First-principles data

With r2SCAN with HSE06 band edges, we obtain for Co incorporated on the Ca sublattice (Co_{Ca}) in CaFNSr (R3m) (growth conditions giving the lowest defect formation energy) an energy of formation for net charge +1 with the electron chemical potential at the VBM of 0.11 eV.
With r2SCAN+rVV10, we obtain for AuBaLaS3 (Pnma) an electric field gradient V_zz at Au of 47.4 ×10²¹ V/m², an Au-site field-gradient asymmetry parameter of 0.15, a magnitude of the Au quadrupole coupling constant of 627 MHz and a highest ν_NQR(Au) of 315 MHz.
With r2SCAN+SOC, we obtain for Ni9VZr2 (P4/mmm) an anisotropy constant K of -0.060 MJ/m³ and an E_MCA of -0.055 meV per magnetic atom.
Calculations on Ba2Ga (I4/mmm) with r2SCAN+rVV10 yield a magnitude of the Ga quadrupole coupling constant of 5.70 MHz and a highest ν_NQR(Ga) of 2.85 MHz.
With r2SCAN+U, we obtain for cobalt(III) phosphate (C2221) a u_rms(O) along a at 298 K of 0.165 Å, a square root of the b-axis mean-square displacement of O at 298 K of 0.157 Å and an rms thermal displacement of O atoms parallel to c at 298 K of 0.149 Å.
Calculations on Fd-3m ZnAl2S4(100) on Cmcm CsCuO(100) with r2SCAN+rVV10 with HSE06 band edges (remark: this method missed its lab check) yield a valence band offset of ZnAl2S4 with respect to CsCuO of -0.91 eV and a conduction band offset of ZnAl2S4 with respect to CsCuO of 0.32 eV.
Calculations on Cmcm InPO4(011) on P4/nmm WO3(001) with r2SCAN+rVV10 yield a W_sep of 0.66 J/m^2.
Calculations on La4N4Y (C2/m) with r²SCAN yield a minimum La–N interatomic distance of 2.44 Å and a minimum Y–N interatomic distance of 2.49 Å.
With r²SCAN, we obtain for Au2PdRhSr8 (P2/m) an electric field gradient V_zz at Au of -3.68 ×10²¹ V/m², an Au-site field-gradient asymmetry parameter of 0.05, a magnitude of the Au quadrupole coupling constant of 48.7 MHz and a highest ν_NQR(Au) of 24.3 MHz.
With r²SCAN, we obtain for LiO5TeV (P212121) a u_rms(Te) along a at 298 K of 0.084 Å, a square root of the b-axis mean-square displacement of Te at 298 K of 0.079 Å, an rms thermal displacement of Te atoms parallel to c at 298 K of 0.079 Å, a u_rms(O) along a at 298 K of 0.112 Å, a square root of the b-axis mean-square displacement of O at 298 K of 0.115 Å and an rms thermal displacement of O atoms parallel to c at 298 K of 0.104 Å.
Calculations on CoCu3Y4 (Pmm2) with r²SCAN yield a Θ_CW of 344 K.
Calculations on Ir2Mg2Si3 (C2/m) with r²SCAN yield a magnitude of the Ir quadrupole coupling constant of 209 MHz and a highest ν_NQR(Ir) of 111 MHz.